Computed values

| Crystal | Symmetry | Functional | Remark | Result |
|---|---|---|---|---|
| MoS4Se2Te2W3 | P3m1 | r²SCAN+rVV10 | - | Bader volume averaged over W sites 14.4 Å^3; Bader volume averaged over Mo sites 13.0 Å^3; Bader volume averaged over Te sites 26.7 Å^3; Bader volume averaged over Se sites 23.7 Å^3; Bader volume averaged over S sites 22.0 Å^3 |
| Al2Ge2Tb | P-3m1 | DFT-r2SCAN | - | imaginary dielectric function ε2 (interband only) at 0.5 eV 8.0; imaginary dielectric function ε2 (interband only) at 0.75 eV 16; imaginary dielectric function ε2 (interband only) at 1 eV 24; imaginary dielectric function ε2 (interband only) at 1.25 eV 14; imaginary dielectric function ε2 (interband only) at 1.5 eV 13; imaginary dielectric function ε2 (interband only) at 2 eV 14 |
| TaCoRhZn | F-43m | DFT-r2SCAN | metallic, and in good metals electrons carry most of the heat | B/G 2.60; speed of sound (longitudinal) 5.15 km/s; transverse sound velocity 2.60 km/s; mean sound speed 2.91 km/s; Debye temp. 361 K; κL,min 1.0 W m⁻¹ K⁻¹ |
| BeHfSi | P6_3/mmc | DFT-r2SCAN | - | average net Bader charge per Hf atom 1.52 e; average net Bader charge per Be atom 1.25 e; average net Bader charge per Si atom -2.78 e |
| C12H14O4Zn | Cc | r²SCAN+rVV10 | - | bulk modulus 22 GPa |
| Li4Np3S8 | R-3m | DFT-r2SCAN | - | magnetization M 0.00 μB per atom |
| Heusler InMgNi2 | Fm-3m | DFT-r2SCAN | - | free-carrier plasma frequency 6.52 eV; rms band velocity at the Fermi level 6.44 ×10⁵ m/s; ρ·λ 7.65 ×10⁻¹⁶ Ω m² |
| HfZr2TiN | P4/mmm | DFT-r2SCAN | - | ρλ product along the least favorable axis 13.1 ×10⁻¹⁶ Ω m² |
| Sn5As4Se | C2/m | DFT-r2SCAN | - | centroid of the occupied As 4p PDOS (EF = 0) -3.31 eV; selenium 4p occupation number per atom 4.4; centroid of the occupied Se 4p PDOS (EF = 0) -3.58 eV |
| Cu2GeSiTe4 | Fmm2 | r²SCAN+rVV10 | - | imaginary dielectric function ε2 (interband only) at 0.5 eV 0.33; imaginary dielectric function ε2 (interband only) at 0.75 eV 3.1; imaginary dielectric function ε2 (interband only) at 1 eV 12; imaginary dielectric function ε2 (interband only) at 1.25 eV 20; imaginary dielectric function ε2 (interband only) at 1.5 eV 9.7; imaginary dielectric function ε2 (interband only) at 2 eV 7.0 |
| CuScSe2 | C2/m | DFT-HSE06 | - | theoretical band gap 1.39 eV |
| Ag2BiPd2 | C2/m | DFT-r2SCAN | - | bismuth 6p occupation number per atom 3.3; centroid of the occupied Bi 6p PDOS (EF = 0) -4.02 eV |
| Mn4NbTa | F-43m | DFT-r2SCAN | metallic, and in good metals electrons carry most of the heat | B/G 1.16; speed of sound (longitudinal) 4.91 km/s; transverse sound velocity 3.11 km/s; mean sound speed 3.42 km/s; Debye temp. 422 K; κL,min 1.1 W m⁻¹ K⁻¹ |
| NpO6Ra3 | C2/m | r²SCAN+U | - | max. atomic-sphere spin moment ms 1.07 Bohr magnetons |
| C4H6AuClN2 | P-1 | r²SCAN+rVV10 | - | electron DOS mass mde 7.5 m0; conduction band effective density of states Nc at room temperature 5.2e+20 per cm³; energy distance from the lowest conduction band to the next 0.02 eV; hole mass 1.5 m0; valence-band density-of-states effective mass 2.8 m0; Nv at room temperature 1.2e+20 per cm³ |
| AgGaZn2 | R3m | DFT-r2SCAN | - | dNN(Zn–Ga) 2.72 Å; dNN(Ag–Zn) 2.73 Å |
| As2CeLi3 | P-3m1 | DFT-HSE06 | - | theoretical minimum direct band gap 1.37 eV |
| CH4CsN3 | Pnma | r²SCAN+rVV10 | - | cesium 5p occupation number per atom 6.0; normalized first moment of the occupied Cs 5p projected density of states about the VBM -7.75 eV; carbon 2p occupation number per atom 1.8; normalized first moment of the occupied C 2p projected density of states about the VBM -5.72 eV; nitrogen 2p occupation number per atom 4.2; normalized first moment of the occupied N 2p projected density of states about the VBM -3.73 eV |
| Cu3GeTe4 | I-42m | r²SCAN+rVV10 | - | E_form -0.12 eV per atom |
| B2Cl8NaTl | R-3 | r²SCAN shifted to the HSE06 gap + SOC | - | photon energy at which the direct absorption coefficient reaches 1 μm⁻¹ 5.98 eV; theoretical offset of the absorption onset above the band gap 0.12 eV; photon energy at which the direct absorption coefficient reaches 10 μm⁻¹ 5.98 eV; optical absorption coefficient for vertical transitions at a wavelength of 589 nm 0.00 per μm; ideal solar cell efficiency for a 0.5 μm thick absorber with direct absorption only 0.0 % |
| C3MnSc3 | Cmcm | DFT-r2SCAN | - | Sc-3d N(EF) per eV per Sc atom 0.64; Mn-3d N(EF) per eV per Mn atom 1.12; C-2p N(EF) per eV per C atom 0.22 |
| Am2N4P | Pnma | DFT-r2SCAN | - | americium 6d occupation number per atom 1.4; centroid of the occupied Am 6d PDOS (EF = 0) -3.80 eV; americium 5f occupation number per atom 6.2; centroid of the occupied Am 5f PDOS (EF = 0) -1.05 eV; phosphorus 3p occupation number per atom 1.1; centroid of the occupied P 3p PDOS (EF = 0) -5.68 eV |
| MgRh4Sc | F-43m | DFT-r2SCAN | - | closest Rh–Rh contact distance 2.56 Å; dNN(Mg–Rh) 3.01 Å; dNN(Sc–Rh) 3.01 Å |
| Co3Ge5Y2 | Ibam | DFT-r2SCAN | - | slope of ln(magnetic moment) vs. ln(volume) 2.27; incompressibility K 124 GPa |